formula & case & theory & remark & result \\
\hline
regular-density glassy SiO2 (structure created by bond switching) & one N2 molecule & rev-vdW-DF2 on r²SCAN+rVV10 geometries & the same calculation in r2SCAN+rVV10 missed its lab check on average over such films; the glass is a bond-switching model; in some cells the top is approximate, as no saddle converged & activation energy for permeation, from the gas phase to the top of the easiest path through the glass (median of 5 cells) 0.85 eV; median percolation barrier for diffusion through 5 glass cells, each measured from its deepest site 1.02 eV \\
amorphous silicon oxycarbide with 9% C and no H (modelled as Si42C10O64) & one triplet O2 molecule, at one cell's bottleneck, in a ring of 12 Si, 1 C and 11 O atoms, centred 2.94 Å from the nearest atom of the undisturbed glass, closest contact O to O 2.63 Å & r²SCAN+rVV10 & not checked against measurements; the glass is a bond-switching model; the search can miss sites where the gas takes an electron or reacts; the barrier is only a lower bound for its path & Ea for permeation (highest transition state on the easiest route through the glass vs. the free gas) 0.01 eV; migration barrier from the lowest-energy site to the highest saddle point on the most favorable path through the glass 0.30 eV; zero-point vibrational energy correction to the permeation barrier height 0.02 eV \\
B- and P-doped silica glass with B:P:Si = 3:2:14 (simulated as Si28B6P4O75) & one NO molecule, one cell's bottleneck, ring composition 4 Si, 1 B, 2 P, 7 O, center 1.88 Å from the nearest unperturbed host atom, shortest guest–host distance 2.33 Å (N–O) & r²SCAN+rVV10 & not checked against measurements; the glass is a bond-switching model; the search can miss sites where the gas takes an electron or reacts & Ea for permeation (highest transition state on the easiest route through the glass vs. the free gas) 0.93 eV; migration barrier from the lowest-energy site to the highest saddle point on the most favorable path through the glass 1.29 eV; zero-point vibrational energy correction to the permeation barrier height 0.06 eV \\
OSG network (SiCOH) of composition Si27C18O45H54 with 1.5 silicon atoms per CH3 group & one HCl molecule & PBE0-D3(BJ) on r²SCAN+rVV10 geometries & not checked against measurements; the glass is a bond-switching model; in some cells one of the path's saddles is unconfirmed, so the barrier may be too low, or a lower path may be missing, or the top is approximate, as no saddle converged, or what the saddle joins is unconfirmed & activation energy for permeation, from the gas phase to the top of the easiest path through the glass (median of 5 cells) 0.05 eV; median percolation barrier for diffusion through 5 glass cells, each measured from its deepest site 0.48 eV \\